{"formula": "K2Li2HfS4", "sg": "C2/m", "case": "+3.38% shear strain between [010] and [001]", "xc": "r2SCAN", "remark": "doubtful", "electron effective mass [m0]": 0.55}
{"formula": "LiAgPbSe2", "sg": "P2/c", "xc": "BEEF-vdW", "electron effective mass [m0]": 0.36}
{"formula": "KNbO3", "sg": "Amm2", "case": "+4.5% shear strain between [001] and [100]", "xc": "PBEsol", "remark": "doubtful: the cells may differ in a second way, such as a distortion that only some of them made, so their differences needn't come from the stated change", "electron effective mass [m0]": 0.54}
{"formula": "CdTiN2", "sg": "P3m1", "xc": "rVV10", "electron effective mass [m0]": 0.27}
{"formula": "C38H22", "sg": "P21/c", "case": "at 0.5 GPa", "xc": "r2SCAN", "remark": "doubtful", "electron effective mass [m0]": 2.96}
{"formula": "ordered ZnTe0.5Se0.5", "sg": "P-4m2", "xc": "HSE06", "electron effective mass [m0]": 0.12}
{"formula": "KTlAu2I4", "sg": "I222", "xc": "PBEsol", "remark": "doubtful", "electron effective mass [m0]": 0.73}
{"formula": "Cs3RbLi2BiAs", "sg": "P3m1", "xc": "r2SCAN", "electron effective mass [m0]": 0.15}
{"formula": "Hf2NbVO8F2", "sg": "Cm", "case": "at 2 GPa", "xc": "r2SCAN", "remark": "doubtful", "electron effective mass [m0]": 2.10}
{"formula": "BiSb3P4Se4", "sg": "P1", "xc": "r²SCAN+D3(BJ)", "electron effective mass [m0]": 0.38}
{"formula": "YTaO4", "sg": "Cmc21", "xc": "PBEsol", "remark": "doubtful", "electron effective mass [m0]": 1.63}
{"formula": "Ta4Ir5P5", "sg": "I-4", "case": "at 6 GPa", "xc": "PBEsol", "remark": "doubtful", "electron effective mass [m0]": 0.49}
{"formula": "SnSi5C6", "sg": "P-4m2", "xc": "LDA", "remark": "doubtful", "electron effective mass [m0]": 0.29}
{"formula": "ZrGeO4", "sg": "I41/amd", "xc": "PBEsol+U", "electron effective mass [m0]": 0.57}
{"formula": "K5AgO2Se", "sg": "P4/mmm", "case": "+1% uniaxial strain along [001]", "xc": "r2SCAN", "remark": "doubtful", "electron effective mass [m0]": 0.64}
{"formula": "Na3Ba3As2Bi", "sg": "P-62m", "xc": "HSE06", "electron effective mass [m0]": 0.13}
{"formula": "C2F6Hg2O6S2", "sg": "P-1", "case": "at 6 GPa", "xc": "mBJ", "remark": "doubtful", "electron effective mass [m0]": 7.73}
{"formula": "TaNO", "sg": "C2/m", "case": "+2.25% shear strain between [100] and [010]", "xc": "r2SCAN", "remark": "doubtful", "electron effective mass [m0]": 1.20}
{"formula": "CuInC4N4", "sg": "P-43m", "xc": "LAK", "electron effective mass [m0]": 2.12}
{"formula": "C10H12O8", "sg": "P-1", "case": "at 6 GPa", "xc": "BLYP+D3", "electron effective mass [m0]": 3.86}
{"formula": "B7N2P5", "sg": "I-4m2", "xc": "LAK", "electron effective mass [m0]": 0.34}
{"formula": "C4Br4S3", "sg": "P-1", "case": "+1.5% biaxial strain in the (010) plane", "xc": "LDA", "electron effective mass [m0]": 1.77}
{"formula": "Sr5N2Se2", "sg": "C2/m", "xc": "MGGAC", "electron effective mass [m0]": 0.34}
{"formula": "Zn5Se4Te", "sg": "R3m", "xc": "PBEsol", "electron effective mass [m0]": 0.08}